Computed values

Ge2SeBr2 (R-3m, No. 166)
functional: r2SCAN meta-GGA
r2SCAN starting-point direct band gap: 1.23 eV